Calculated properties

Ti3CoPt2GeSi2 [Amm2] by WC (remark: doubtful: the average over energy may be far from the value at the Fermi level itself, and can even change the other way) → DOS within ~0.4 eV of EF 0.724 states/eV per atom
CoNiSi4 [P4/mmm], neutral Si interstitial, 24-atom cell by PBE → DOS within ~0.4 eV of EF 0.269 states/eV per atom
SiSn [P3m1] by SCAN → DOS within ~0.4 eV of EF 0.141 states/eV per atom
AuPt [#123], neutral V(Pt) defect, 32-atom supercell by PBEsol (remark: doubtful) → DOS within ~0.4 eV of EF 0.796 states/eV per atom
O₄TaW [#113], neutral V(Ta) defect, 24-atom supercell by optB88-vdW → DOS within ~0.4 eV of EF 0.382 states/eV per atom
CSi₇ [#146] by WC → DOS within ~0.4 eV of EF 0.159 states/eV per atom
TiNb3C2N2 [P3m1] by PBEsol → DOS within ~0.4 eV of EF 0.527 states/eV per atom
SnGe3 [P63mc], Al substituting for Sn, 25% Al by PBEsol → DOS within ~0.4 eV of EF 0.169 states/eV per atom
F₂TaTe [#123] by PBEsol → DOS within ~0.4 eV of EF 0.539 states/eV per atom
Mo₃S₈Ta [#44], Sb(S) defect (site 1 of 4), 6.25% Sb doping by vdW-DF2 (remark: doubtful) → DOS within ~0.4 eV of EF 0.416 states/eV per atom
CsCl-type HgLi, Ag(Hg) defect, sublattice concentration 1/16 by LDA → DOS within ~0.4 eV of EF 0.307 states/eV per atom
Ge4CSi3 [P3m1] by rev-vdW-DF2 → DOS within ~0.4 eV of EF 0.104 states/eV per atom, Ge₅Si₃–C₅Si₃ mixing energy (P3m1 endmembers as reference) 289.4 meV per atom